compound & space group & system & theory & remark & result & expt. \\
\hline
Lu2Fe3Si & P63/mmc & transition: Néel & PBE linear response, mean field & - & Néel temperature in the mean-field approximation (linear response) 957 K & - \\
chalcopyrite LiAlTe2 & - & - & HSE06 & - & average volume per atom 30.0 Å3/atom & - \\
YAgTe2 & No. 227 & - & r2SCAN+rVV10 & - & ΔEf -1.02 eV per atom & - \\
Sc3NiCuSi & No. 63 & - & r2SCAN & - & magnetic moment 0.03 Bohr magnetons per atom & - \\
Hf2Os5B2 & No. 123 & - & r2SCAN & - & average volume per atom 14.0 Å3/atom & - \\
NaAgI2 & No. 156 & - & r2SCAN+rVV10 & - & ΔEf -0.78 eV per atom & - \\
Ho2Tl & No. 194 & - & PBE & 4f moments left out & largest atom-resolved magnetic moment 0.15 μB; μ0M 0.06 T; absolute DOS spin polarization at EF 36 %; ferromagnetic stabilization energy relative to the lowest competing magnetic order 2 meV per magnetic atom & - \\
TiAs2S5 & No. 5 & - & vdW-DF-cx & - & calculated difference between the minimum direct gap and the fundamental band gap of the freestanding monolayer 0.00 eV; monolayer ionization potential 5.47 eV; work function difference ΔΦ between the two faces of a free-standing layer 0.00 eV; calculated Eg(monolayer) − Eg(bulk) 0.31 eV; net sheet magnetisation of a free-standing layer 0 μB per nm² & - \\
Os5Cu3 & No. 187 & - & r2SCAN & - & magnetic moment 0.00 Bohr magnetons per atom & - \\
Ba2MgH6 & P-3m1 & - & derived from G0W0@HSE06 & - & G0W0 correction to the HSE06 band gap 1.24 eV & - \\
MnO & No. 216 & - & r2SCAN+U & - & largest atom-resolved magnetic moment 3.99 μB; μ0M 0.00 T; ferromagnetic stabilization energy relative to the lowest competing magnetic order -177.5 meV per magnetic atom & MnO (rock-salt, Fm-3m): ordered moment = 4.7 μB (for Mn) \\
Pr2O2(CO3) & No. 40 & - & PBE & - & ΔEf -2.70 eV per atom & - \\